Simulation summary

r²SCAN run on Y3Ni6Ga2 [No. 229] finished: imaginary part of the interband dielectric function at 0.5 eV = 99, imaginary part of the interband dielectric function at 0.75 eV = 62, imaginary part of the interband dielectric function at 1 eV = 32, imaginary part of the interband dielectric function at 1.25 eV = 24, imaginary part of the interband dielectric function at 1.5 eV = 30, imaginary part of the interband dielectric function at 2 eV = 23
r²SCAN run on TaWC [No. 156] finished: imaginary part of the interband dielectric function at 3 eV = 17, imaginary part of the interband dielectric function at 5 eV = 13
r²SCAN run on YHf3Ru4 [No. 166] finished: imaginary part of the interband dielectric function at 0.5 eV = 16, imaginary part of the interband dielectric function at 0.75 eV = 16, imaginary part of the interband dielectric function at 1 eV = 13, imaginary part of the interband dielectric function at 1.25 eV = 21, imaginary part of the interband dielectric function at 1.5 eV = 28, imaginary part of the interband dielectric function at 2 eV = 20
r²SCAN run on Sc6Sn2P [No. 189] finished: imaginary part of the interband dielectric function at 3 eV = 11, imaginary part of the interband dielectric function at 5 eV = 8.5
r²SCAN run on La3Y3MgS8 [No. 166] finished: imaginary part of the interband dielectric function at 3 eV = 0.76, imaginary part of the interband dielectric function at 5 eV = 6.6
r²SCAN run on BaNiRhZn [No. 160] finished: imaginary part of the interband dielectric function at 3 eV = 11, imaginary part of the interband dielectric function at 5 eV = 3.1
r²SCAN run on Mg3Rh3Sn [No. 166] finished: imaginary part of the interband dielectric function at 0.5 eV = 20, imaginary part of the interband dielectric function at 0.75 eV = 17, imaginary part of the interband dielectric function at 1 eV = 30, imaginary part of the interband dielectric function at 1.25 eV = 39, imaginary part of the interband dielectric function at 1.5 eV = 28, imaginary part of the interband dielectric function at 2 eV = 25
r²SCAN run on NbFe4P2 [No. 136] finished: imaginary part of the interband dielectric function at 0.5 eV = 88, imaginary part of the interband dielectric function at 0.75 eV = 54, imaginary part of the interband dielectric function at 1 eV = 33, imaginary part of the interband dielectric function at 1.25 eV = 30, imaginary part of the interband dielectric function at 1.5 eV = 29, imaginary part of the interband dielectric function at 2 eV = 23
r²SCAN run on SmCoSi2 [Cmcm] finished: imaginary part of the interband dielectric function at 3 eV = 12, imaginary part of the interband dielectric function at 5 eV = 10
r²SCAN+rVV10 run on BaZnP [C2/m] finished: imaginary part of the interband dielectric function at 3 eV = 11, imaginary part of the interband dielectric function at 5 eV = 8.0
r²SCAN run on Y6C2PTe3 [No. 12] finished: imaginary part of the interband dielectric function at 3 eV = 7.4, imaginary part of the interband dielectric function at 5 eV = 9.9
r²SCAN run on BaRh5Sb3 [No. 63] finished: imaginary part of the interband dielectric function at 0.5 eV = 66, imaginary part of the interband dielectric function at 0.75 eV = 42, imaginary part of the interband dielectric function at 1 eV = 32, imaginary part of the interband dielectric function at 1.25 eV = 28, imaginary part of the interband dielectric function at 1.5 eV = 27, imaginary part of the interband dielectric function at 2 eV = 20
r²SCAN run on BaNi2N4 [Cmmm] finished: imaginary part of the interband dielectric function at 3 eV = 8.8, imaginary part of the interband dielectric function at 5 eV = 3.0
r²SCAN run on Y8Si11 [No. 44] finished: imaginary part of the interband dielectric function at 3 eV = 13, imaginary part of the interband dielectric function at 5 eV = 11
r²SCAN run on La2Pt8Si [No. 38] finished: imaginary part of the interband dielectric function at 3 eV = 14, imaginary part of the interband dielectric function at 5 eV = 7.2
r²SCAN run on PdTe2 [Pa-3] finished: imaginary part of the interband dielectric function at 0.5 eV = 77, imaginary part of the interband dielectric function at 0.75 eV = 37, imaginary part of the interband dielectric function at 1 eV = 26, imaginary part of the interband dielectric function at 1.25 eV = 32, imaginary part of the interband dielectric function at 1.5 eV = 26, imaginary part of the interband dielectric function at 2 eV = 17
r²SCAN run on La3Ti2N6 [No. 139] finished: imaginary part of the interband dielectric function at 3 eV = 5.9, imaginary part of the interband dielectric function at 5 eV = 8.1
r²SCAN run on Rh2PtIn [No. 139] finished: imaginary part of the interband dielectric function at 3 eV = 15, imaginary part of the interband dielectric function at 5 eV = 5.4
r²SCAN run on Ho2BiO2 [No. 139] finished: imaginary part of the interband dielectric function at 3 eV = 1.3, imaginary part of the interband dielectric function at 5 eV = 9.1
r²SCAN run on YMg2Sn [No. 123] finished: imaginary part of the interband dielectric function at 3 eV = 12, imaginary part of the interband dielectric function at 5 eV = 7.7
r²SCAN run on SrCo2Si [No. 194] finished: imaginary part of the interband dielectric function at 0.5 eV = 8.1, imaginary part of the interband dielectric function at 0.75 eV = 9.4, imaginary part of the interband dielectric function at 1 eV = 13, imaginary part of the interband dielectric function at 1.25 eV = 11, imaginary part of the interband dielectric function at 1.5 eV = 13, imaginary part of the interband dielectric function at 2 eV = 11
r²SCAN+rVV10 run on InTa2Se4 [No. 44] finished: imaginary part of the interband dielectric function at 0.5 eV = 4.9, imaginary part of the interband dielectric function at 0.75 eV = 6.8, imaginary part of the interband dielectric function at 1 eV = 3.7, imaginary part of the interband dielectric function at 1.25 eV = 3.9, imaginary part of the interband dielectric function at 1.5 eV = 3.1, imaginary part of the interband dielectric function at 2 eV = 6.0
r²SCAN+rVV10 run on CaLaY2Se4 [No. 10] finished: imaginary part of the interband dielectric function at 3 eV = 1.0, imaginary part of the interband dielectric function at 5 eV = 6.4
r²SCAN run on TiRh3 [P63/mmc] finished: imaginary part of the interband dielectric function at 0.5 eV = 51, imaginary part of the interband dielectric function at 0.75 eV = 45, imaginary part of the interband dielectric function at 1 eV = 38, imaginary part of the interband dielectric function at 1.25 eV = 33, imaginary part of the interband dielectric function at 1.5 eV = 38, imaginary part of the interband dielectric function at 2 eV = 42
r²SCAN run on ScMo13P9 [No. 187] finished: imaginary part of the interband dielectric function at 0.5 eV = 100, imaginary part of the interband dielectric function at 0.75 eV = 53, imaginary part of the interband dielectric function at 1 eV = 49, imaginary part of the interband dielectric function at 1.25 eV = 44, imaginary part of the interband dielectric function at 1.5 eV = 34, imaginary part of the interband dielectric function at 2 eV = 25
r²SCAN run on Sr2Ir3PdGe4 [No. 115] finished: imaginary part of the interband dielectric function at 3 eV = 7.0, imaginary part of the interband dielectric function at 5 eV = 5.7
r²SCAN run on Ti8Pt3Ag [P4/mmm] finished: imaginary part of the interband dielectric function at 3 eV = 12, imaginary part of the interband dielectric function at 5 eV = 11
r²SCAN run on TaNb6Ir [No. 200] finished: imaginary part of the interband dielectric function at 3 eV = 18, imaginary part of the interband dielectric function at 5 eV = 13
r²SCAN run on Mg2Ag3Zn3 [No. 47] finished: imaginary part of the interband dielectric function at 0.5 eV = 54, imaginary part of the interband dielectric function at 0.75 eV = 24, imaginary part of the interband dielectric function at 1 eV = 20, imaginary part of the interband dielectric function at 1.25 eV = 23, imaginary part of the interband dielectric function at 1.5 eV = 23, imaginary part of the interband dielectric function at 2 eV = 18
r²SCAN run on CuNi2Te4 [No. 227] finished: imaginary part of the interband dielectric function at 0.5 eV = 105, imaginary part of the interband dielectric function at 0.75 eV = 42, imaginary part of the interband dielectric function at 1 eV = 24, imaginary part of the interband dielectric function at 1.25 eV = 23, imaginary part of the interband dielectric function at 1.5 eV = 21, imaginary part of the interband dielectric function at 2 eV = 15
r²SCAN run on CaPdCu4 [No. 187] finished: imaginary part of the interband dielectric function at 0.5 eV = 84, imaginary part of the interband dielectric function at 0.75 eV = 28, imaginary part of the interband dielectric function at 1 eV = 40, imaginary part of the interband dielectric function at 1.25 eV = 22, imaginary part of the interband dielectric function at 1.5 eV = 15, imaginary part of the interband dielectric function at 2 eV = 11
r²SCAN run on Y3Mg3IrPt2 [P-62m] finished: imaginary part of the interband dielectric function at 0.5 eV = 75, imaginary part of the interband dielectric function at 0.75 eV = 46, imaginary part of the interband dielectric function at 1 eV = 42, imaginary part of the interband dielectric function at 1.25 eV = 26, imaginary part of the interband dielectric function at 1.5 eV = 21, imaginary part of the interband dielectric function at 2 eV = 16